{"compound": "3R-InCuO2", "method": "vdW-DF-cx", "computed maximum gap around the Fermi energy [eV]": 0.350, "computed HOMO-LUMO gap [eV]": 0.350}
{"compound": "Ba-Pd-Ga compound BaPdGa", "system": "(110) surface slab, with a thickness of about 10 Å, orientation given in the ordered crystal's own axes", "method": "HSE06", "computed energy gap [eV]": 0.00}
{"compound": "Mn-Co-Zn compound MnCoZn2", "space_group": "P4mm", "system": "Cu incorporated on the Zn sublattice (next to 4 Co and 8 Zn), on 1 of 16 sublattice sites", "method": "PBEsol", "remark": "doubtful: it relaxed to a cell whose proportions differ from the given one's by over 8%", "average DOS within approximately ±0.4 eV of the Fermi level [states/eV per atom]": 0.585, "M_tot per cell [μB]": 0.047, "maximum site-projected spin moment [μB]": 1.892}
{"compound": "(0 1 0)-oriented ordered Cd0.75Hg0.25S0.75Se0.25 surface", "space_group": "Cm", "system": "film thickness 10.4 Å", "method": "r²SCAN", "VBM depth below vacuum [eV]": 6.09}
{"compound": "RbNa2H3", "space_group": "Immm", "system": "(100) surface, 7.6 Å film", "method": "N12-SX", "VBM depth below vacuum [eV]": 4.37}
{"compound": "ordered Si0.5Ge0.5S2", "space_group": "I4_1/a", "method": "r2SCAN+D3(BJ)", "remark": "doubtful", "hole effective mass mh* harmonically averaged over directions [m_e]": 0.940, "Poisson's ratio from the Hill-averaged bulk and shear moduli": 0.250}
{"compound": "HfTaMn2", "space_group": "P4/mmm", "method": "r²SCAN", "remark": "doubtful: it includes the strain energy of another functional's geometry", "ΔEf [eV atom⁻¹]": -0.06}
{"compound": "Pt-Pd-Au compound PtPd9Au2", "space_group": "P4/mmm", "system": "neutral Pd vacancy defect (site 1 of 4), 24 atoms/cell", "method": "PBEsol", "average DOS within approximately ±0.4 eV of the Fermi level [states/eV per atom]": 1.396}
{"compound": "Hf-Fe-Sn compound Hf2Fe3Sn", "space_group": "P6_3/mmc", "system": "neutral Fe vacancy defect, 36 atoms/cell", "method": "r²SCAN", "mean outward displacement of first-shell atoms from the defect site [Å]": 0.007, "max. displacement of host atoms [Å]": 0.169}
{"compound": "trirutile VTa2O6", "system": "C incorporated on the O sublattice (site 1 of 2), on 1 of 24 sublattice sites", "method": "r²SCAN", "remark": "not the ground state", "M_tot per cell [μB]": 10, "maximum site-projected spin moment [μB]": 2.099}
{"compound": "scandium tin silicide (Sc6Sn2Si)", "space_group": "P31m", "system": "Nb incorporated on the Sc sublattice (12-fold site), on 1 of 18 sublattice sites", "method": "PBEsol", "average DOS within approximately ±0.4 eV of the Fermi level [states/eV per atom]": 1.277}
{"compound": "lithium niobium oxide (LiNbO2)", "space_group": "R3m", "system": "(11-20) face, film thickness 5.8 Å", "method": "r2SCAN+D3(BJ)", "VBM depth below vacuum [eV]": 3.01}
{"compound": "Ni4Zn3Ge", "space_group": "I4/mmm", "system": "(100) surface, 5.7 Å film", "method": "PBEsol", "average DOS within approximately ±0.2 eV of the Fermi level [states/eV per atom]": 0.568}
{"compound": "montroydite (HgO)", "space_group": "Pnma", "method": "r2SCAN+D3(BJ)", "lowest photon energy hν with α ≥ 10 μm⁻¹ [eV]": 2.821, "reflectance at 589 nm [%]": 21.65, "589 nm refractive index": 2.717, "absorption index k at 589 nm": 0.236, "193 nm refractive index": 1.824, "absorption index k at 193 nm": 1.062, "measured": "refractive index 2.5 (montroydite, at 589 nm)"}
{"compound": "Hf-Zr-Mn-Fe compound HfZrMnFe", "space_group": "F-43m", "system": "neutral antisite Zr on the Hf sublattice, pure-element reservoirs, 32-atom supercell", "method": "SevenNet-l3i5 (machine-learned potential)", "ΔEf [eV]": 0.27}
{"compound": "tungsten titanium carbide (WTi3C4)", "space_group": "I4/mmm", "system": "(1 0 0) face, film thickness 8.6 Å", "method": "r2SCAN+SOC", "vacuum work function [eV]": 3.94}
{"compound": "Ag-Cu-In-Bi compound AgCuIn2Bi2", "space_group": "F222", "system": "(1 1 0) face, film thickness 9.7 Å", "method": "PBEsol", "surface energy σ [J m-2]": 0.50}
{"compound": "Ag2BaBSe4", "space_group": "I-42m", "system": "Al incorporated on the B sublattice, on 1 of 4 sublattice sites", "method": "HSE06", "substitutional energy [eV]": -1.97}
{"compound": "vanadium tin sulfide (VSnS4)", "space_group": "C2/m", "system": "2D sheet, 2-layer", "method": "HSE06+D3(BJ)", "remark": "doubtful: the cells may be in different spin or electronic states, so their differences needn't come from the stated change", "computed energy gap [eV]": 0.45}
{"compound": "manganese tantalum oxide (Mn2Ta2O7)", "space_group": "C2/m", "system": "Hf incorporated on the Ta sublattice, on 1 of 6 sublattice sites", "method": "r²SCAN", "remark": "not the ground state; doubtful", "substitutional energy [eV]": -0.46}
{"compound": "(1 0 0)-oriented Na2FrAsS4 surface", "space_group": "I-42m", "system": "film thickness 10.8 Å", "method": "SCAN+rVV10", "VBM depth below vacuum [eV]": 5.68}
{"compound": "Ti-Ir-Rh compound Ti2Ir13Rh", "space_group": "P4_2/mcm", "system": "intermediate pair", "method": "HSE06", "remark": "doubtful: it includes the strain energy of another functional's geometry", "pair association energy (negative favors association) [eV]": 0.030}
{"compound": "K2PuCl6", "space_group": "C2/m", "method": "HSE06", "net magnetization [μB per atom]": 0.44}
{"compound": "Mg-La-Al compound MgLa2Al7", "space_group": "P-4m2", "system": "Cd incorporated on the Al sublattice (site 1 of 5), on 1 of 28 sublattice sites", "method": "LDA", "remark": "doubtful: it includes the strain energy of another functional's geometry", "substitutional energy [eV]": -0.13}
{"compound": "La-Sc-Pt compound La2ScPt2", "space_group": "P4/mbm", "system": "Zn incorporated on the Pt sublattice, on 1 of 12 sublattice sites", "method": "PBEsol", "average DOS within approximately ±0.4 eV of the Fermi level [states/eV per atom]": 1.065}
{"compound": "GaTaO4", "space_group": "Pnc2", "system": "neutral Ga vacancy, 24-atom cell, from the pure elements", "method": "r2SCAN+D3(BJ)-ATM", "ΔEf [eV]": 9.98}
{"compound": "strontium zinc silicide (Sr4Zn3Si)", "space_group": "Pmm2", "system": "neutral Zn vacancy defect (site 3 of 3), pure-element reservoirs, 32-atom supercell", "method": "HSE06", "remark": "doubtful: it includes the strain energy of another functional's geometry", "ΔEf [eV]": 0.62}
{"compound": "Hf-Al compound Hf3Al2", "system": "(100) surface slab, with a thickness of about 11 Å", "method": "PBEsol", "vacuum work function [eV]": 3.82}
{"compound": "Mn-Ir compound MnIr3", "space_group": "P-6m2", "system": "(11-20) face, film thickness 8.0 Å", "method": "PBEsol", "remark": "doubtful", "nearest-neighbor distance averaged over all atoms [Å]": 2.521, "slab thickness between the outermost nuclei [Å]": 6.774, "shortest interatomic distance d_min [Å]": 2.485}
{"compound": "W-Pd compound WPd3", "space_group": "Pmmn", "system": "(1 0 0) face, film thickness 6.8 Å", "method": "PBEsol", "vacuum work function [eV]": 5.13}
{"compound": "NiAl7", "space_group": "Fm-3m", "system": "Cu substituting for Ni, 1 in 4", "method": "PBEsol", "average DOS within approximately ±0.4 eV of the Fermi level [states/eV per atom]": 0.412}
{"compound": "scandium uranium cobalt germanide (Sc3UCo6Ge2)", "space_group": "P3m1", "method": "PBEsol", "average DOS within approximately ±0.4 eV of the Fermi level [states/eV per atom]": 1.114, "energy relative to the composition-weighted average of U2Co3Ge and Sc2Co3Ge in their P63/mmc forms [meV/atom]": 30.25}